{"compound": "dissociative electron attachment to gas-phase Bi(SH)3 producing Bi(SH)2⁻ and SH", "method": "B2GP-PLYP-D3(BJ)//ωB97X-D3(BJ)", "remark": "not checked against measurements", "thermochemical threshold at 0 K [eV]": 0.35}
{"compound": "gas-phase dissociative electron attachment e⁻ + Si(nPr)Cl2 → Si(nPr)Cl + Cl⁻", "method": "B2GP-PLYP-D3(BJ)//ωB97X-D3(BJ)", "remark": "not checked against measurements", "thermochemical threshold at 0 K [eV]": -0.10}
{"compound": "gas-phase dissociative electron attachment e⁻ + AlHMeCl → AlMeCl⁻ + H", "method": "CCSD(T)//ωB97X-D3(BJ)", "remark": "not checked against measurements", "thermochemical threshold at 0 K [eV]": 2.01}
{"compound": "gas-phase dissociative electron attachment e⁻ + MgEtCl → MgEt + Cl⁻", "method": "PBE0-D3(BJ)//ωB97X-D3(BJ)", "remark": "not checked against measurements", "thermochemical threshold at 0 K [eV]": 1.20}
{"compound": "gas-phase ion-pair formation e⁻ + Ta(NtBu)F3 → TaF3⁻ + NtBu⁺ (rearranged) + e⁻", "method": "r²SCAN-D4//ωB97X-D3(BJ)", "remark": "not checked against measurements", "thermochemical threshold at 0 K [eV]": 11.07}
{"compound": "dissociative electron capture by gaseous GaFCl2 to give GaCl2 + F⁻", "method": "r²SCAN-D4//ωB97X-D3(BJ)", "remark": "not checked against measurements", "thermochemical threshold at 0 K [eV]": 1.81}
{"compound": "gas-phase dissociative ionization e⁻ + Ta(NtBu)H3 → TaH3 + NtBu⁺ (rearranged) + 2 e⁻", "method": "ωB97M-V//ωB97X-D3(BJ)", "remark": "not checked against measurements; unsure, as CCSD(T) disagrees", "thermochemical threshold at 0 K [eV]": 12.51}
{"compound": "the gas-phase dissociative electron attachment e⁻ + InHMe2 → InHMe + CH3⁻", "method": "CCSD(T)//ωB97X-D3(BJ)", "remark": "not checked against measurements", "thermochemical threshold at 0 K [eV]": 2.68}
{"compound": "gas-phase dissociative ionization e⁻ + HfCl2(OtBu) → HfCl(OtBu)⁺ + Cl + 2 e⁻", "method": "r²SCAN-D4//ωB97X-D3(BJ)", "remark": "not checked against measurements", "thermochemical threshold at 0 K [eV]": 11.83}
{"compound": "gas-phase dissociative ionization e⁻ + AlH(SMe) → Al(SMe)⁺ + H + 2 e⁻", "method": "r²SCAN-D4//ωB97X-D3(BJ)", "remark": "not checked against measurements", "thermochemical threshold at 0 K [eV]": 10.05}
{"compound": "the gas-phase dissociative ionization e⁻ + VCp → V⁺ + Cp + 2 e⁻", "method": "ωB97M-V//ωB97X-D3(BJ)", "remark": "not checked against measurements; unsure, as CCSD(T) disagrees", "thermochemical threshold at 0 K [eV]": 10.03}
{"compound": "dissociative electron capture by gaseous WH4 to give WH3 + H⁻", "method": "CCSD(T)//ωB97X-D3(BJ)", "remark": "not checked against measurements", "thermochemical threshold at 0 K [eV]": 2.18}